DFT results

formula, case, method, remark, result
the reaction TiCpCl3* + SiH3* → TiCpCl2* + SiH3Cl* on Si/Ti-terminated Ti5Si3(0001), -, rev-vdW-DF2, "this method puts whole depositions too far uphill; the program warned about an electronic state; an adsorbate's ring lies on the surface, and has nearly left its metal", ΔE_rxn (species adsorbed separately) -1.11 eV
surface reaction CF3CHO_ads → CF3CO_ads + H_ads on Ir(111) with 3.9 × 10¹⁴ cm⁻² of preadsorbed N, 1.03 nm² surface supercell, rev-vdW-DF2, not checked against measurements, ΔE_rxn (species adsorbed separately) -0.49 eV
reaction Hf(CH3)Cp2* → Hf(CH3)(Cp)* + (Cp)* on Si-terminated HfSi(210) (axes b < c < a), -, RPBE//rev-vdW-DF2, this method puts whole depositions too far uphill, ΔE_rxn (species adsorbed separately) -0.83 eV
decomposition of adsorbed CH2CCH to adsorbed CH2C and adsorbed CH on the Pt(111) surface, -, RPBE//rev-vdW-DF2, not checked against measurements, ΔE_rxn (species adsorbed separately) -0.59 eV
dissociation of adsorbed SiH2I2 into SiHI2* and H* on Si-terminated NiSi2(111) bearing 1.7 PF3 per nm², 1.15 nm² surface supercell, rev-vdW-DF2, not checked against measurements; an adsorbed state may be short-lived, ΔE_rxn (species adsorbed separately) -1.03 eV
H2* → 2 H* over MeCp-covered Ru(0001) at a MeCp density of 2.5 nm⁻², 1.59 nm² surface supercell, RPBE//rev-vdW-DF2, not checked against measurements; an adsorbed state may be short-lived, ΔE_rxn (species adsorbed separately) -0.80 eV
the reaction CH3CHCH2* → CH2CHCH2* + H* on Al-terminated NiAl(100), -, r²SCAN+rVV10//rev-vdW-DF2, not checked against measurements, ΔE_rxn (species adsorbed separately) -0.35 eV
Si46N32C26H28 model of a-SiCN:H at 21 at% H, "reaction Si-C + H2 → Si-H + H-C of one molecule with one Si-C bond, attack at the Si of one SiN2C2 unit, 2.09 Å bond picked for low saddle-point energy, leaving C attached to 1 H and 3 Si at 101°, 111° and 129° to this bond", r²SCAN+rVV10, this method missed its lab check on reaction energies; the glass is a bond-switching model; this glass's gap and easiest reactions may be those of defects, "ΔE_rxn (vs. free molecule + empty glass, negative = favourable) -0.52 eV"
the reaction Al(N(CH3)2)3Cl* → Al(N(CH3)2)2Cl* + N(CH3)2* on Al/Cu-terminated η2-CuAl(001) (axes b < c < a), -, optB88-vdW//rev-vdW-DF2, this method puts whole depositions too far uphill, ΔE_rxn (species adsorbed separately) -0.29 eV
Si(110) with a single hydrogen atom chemisorbed on each first-layer silicon atom, "etch step (*Si)SiH3 + *Si-H → *Si-*Si + SiH4(g) (SiH4 leaving, with a neighbour's H; once the site has reacted with 2 H2), 1.25 nm² supercell", rev-vdW-DF2//r²SCAN+rVV10, r2SCAN+rVV10 missed its lab check on desorption; may include the relief of strain in an etched pit, energy change on reaction to the separated products 0.03 eV; desorption energy of the gas-phase product 0.24 eV
the reaction cyclo[C(CH3)(SiCl2)CHCHCHCH]* → cyclo[C(CH3)(SiCl)CHCHCHCH]* + Cl* on Si-terminated ZrSi2(021) (axes c < a < b), -, r²SCAN+rVV10//rev-vdW-DF2, not checked against measurements, ΔE_rxn (species adsorbed separately) -0.54 eV
the reaction SiH2Cl2* → SiHCl2* + H* on Ru/Si-terminated CsCl-type RuSi(110) precovered with 2.1 tmm per nm², "0.97 nm² cell, tmm: trimethylenemethane", r²SCAN+rVV10//rev-vdW-DF2, "not checked against measurements; the surface itself rearranges; the layer rearranges into a higher form than its reference, and a lower one may exist; an adsorbed state may be short-lived; it may split as it lands", ΔE_rxn (species adsorbed separately) -0.56 eV